crystal  space group  case  theory  result
iron(II) molybdate  F-43m  neutral antisite Mo on the Fe sublattice, 24-atom cell  DFT (r2SCAN)  density of states within about 0.4 eV of the Fermi level 0.325 states/eV per atom; spin polarisation near the Fermi level -91.41 %; net spin moment of the cell 12 μB; largest spin moment on one atom 3.444 μB
Ge1 In1 N2 Zr4  P-6m2  neutral N vacancy, 32-atom cell  DFT (r2SCAN)  density of states within about 0.4 eV of the Fermi level 0.478 states/eV per atom
VNi2Zn  P4/mmm  neutral O interstitial, 32-atom cell  hybrid DFT (HSE06)  density of states within about 0.4 eV of the Fermi level 0.487 states/eV per atom
Sr2Pd4ZnSi3  P-4m2  -  rev-vdW-DF2  density of states within about 0.4 eV of the Fermi level 0.508 states/eV per atom
IrRhNi2  I-4m2  Pt substituting for Ir, 1 in 9  hybrid DFT (HSE06)  density of states within about 0.4 eV of the Fermi level 0.777 states/eV per atom
Cs1 Pd1 Te1  C2/m  neutral Pd vacancy, 36-atom cell  DFT (r2SCAN)  density of states within about 0.4 eV of the Fermi level 0.407 states/eV per atom
CaZnIn5  P4/mmm  -  r2SCAN+SOC  density of states within about 0.4 eV of the Fermi level 0.387 states/eV per atom
Ca4 La1  R-3m  neutral Ca vacancy (next to 9 Ca and 3 La), 35-atom cell  DFT (r2SCAN)  density of states within about 0.4 eV of the Fermi level 1.275 states/eV per atom
Ag6 Bi1 Mg1  P-6m2  -  HSEsol  density of states within about 0.4 eV of the Fermi level 0.299 states/eV per atom
Al1 Co1 Mo1 Ti1  F-43m  Nb dopant on a Ti site, 12.5% Nb  DFT-LDA  density of states within about 0.4 eV of the Fermi level 1.449 states/eV per atom; spin polarisation near the Fermi level 1.43 %; net spin moment of the cell 10.31 μB; largest spin moment on one atom 0.672 μB
La3 Pd1(110) surface  Cmcm  3.7 Å film  hybrid DFT (HSE06)  density of states within about 0.4 eV of the Fermi level 1.455 states/eV per atom
Ga5 Mn1 Zr1  P4/mmm  -  DFT (r2SCAN)  density of states within about 0.4 eV of the Fermi level 0.385 states/eV per atom; spin polarisation near the Fermi level -7.91 %; largest spin moment on one atom 2.728 μB